Computed values

In the lab, GeO2 (P41212) shows a = 4.99, c = 7.06 Å (α-cristobalite type). In the lab, GeO2 (amorphous) shows a density of 3.604 g/cm³. PBE gives α-cristobalite GeO2 (P41212, #92) a cell parameter a of 5.078 angstrom, a lattice parameter c of 7.313 angstrom, a density of 3.685 g/cc, a mean nearest-neighbour distance of 1.779 angstrom, a minimum first-shell coordination distance d_min of Ge of 1.779 angstrom and a d_max from Ge to its first coordination shell of 1.784 angstrom.
Measurements on unstrained WN2 (phase not stated) find a density of 7.7 g/cm³ (298 K). PBE gives WN2 (Fd-3m, #227) (+1.5% axial strain in the [001] direction) a density of 4.453 g/cc, a mean nearest-neighbour distance of 1.858 angstrom, a minimum first-shell coordination distance d_min of W of 1.858 angstrom, a d_max from W to its first coordination shell of 1.858 angstrom and a mean transverse strain ε_trans of -0.634 %.
GFN1-xTB (tight binding) predicts that h-BN (P63/mmc, #194) (remark: doubtful) has a harmonic mean of the directional hole effective masses of 1.249 mₑ.
TPSS gives Sn5S4Se (Immm) an average volume per atom of 25 Å^3/atom.
PBE gives ordered AuCl0.6Br0.4 (Immm, #71) a DOS within ~0.2 eV of E_F of 0.199 states/eV per atom.
PBE gives CaSc2Si2 (P4mm, #99) an average volume per atom of 30 Å^3/atom.
PBEsol predicts that ordered Hf0.6Zr0.4N (R-3m, #166) (-1% axial strain in the [1-100] direction) has a DOS within ~0.2 eV of E_F of 0.323 states/eV per atom, an energy difference ΔE with respect to the unstrained lattice of 1.292 meV/atom and a σ (uniaxial, tension positive) of -3.588 GPa.
PBE predicts that hexagonal BaTiS3 (P63/mmc, #194) (+0.5% axial strain in the [1-100] direction) has an energy difference ΔE with respect to the unstrained lattice of 0.079 meV/atom and a σ (uniaxial, tension positive) of 0.316 GPa.
PBE gives Ba4Cu2O3S3 (Cm, #8) a formation enthalpy of -1.6 eV atom⁻¹.
LDA gives a two-dimensional crystal of TaS2 (+1% equibiaxial in-plane strain) a DOS within ~0.2 eV of E_F of 0.784 states/eV per atom.
PBE predicts that PbCdSeTe (R3m, #160) (remark: without LO-TO splitting) has a highest phonon wavenumber at q = 0 (without LO–TO splitting) of 124 cm-1.
PBE gives InGaAlAs3 (P3m1, #156) (remark: without LO-TO splitting) a highest phonon wavenumber at q = 0 (without LO–TO splitting) of 347 cm-1.
rev-vdW-DF2 predicts that MoRu (P-6m2, #187) (-3.6% biaxial strain in (0001), no Poisson relaxation) has a DOS within ~0.2 eV of E_F of 0.764 states/eV per atom and a mean magnitude of the group velocity on the Fermi surface of 6.091 10⁵ m/s.
PBEsol predicts that CdZnO2 (P3m1) (-1% uniaxial strain along [0001]) has a mean transverse strain ε_trans of 0.424 %.
rev-vdW-DF2 gives TiSnS4 (P-3m1) a harmonic mean of the directional hole effective masses of 0.755 mₑ.
LDA predicts that Mg2AsBr (R-3m) (-0.5% biaxial strain in the (10-10) plane) (remark: doubtful: the cell isn't fully relaxed) has an energy difference ΔE with respect to the unstrained lattice of 0.453 meV/atom and a half-trace of the in-plane stress tensor (compression negative) of -0.540 GPa.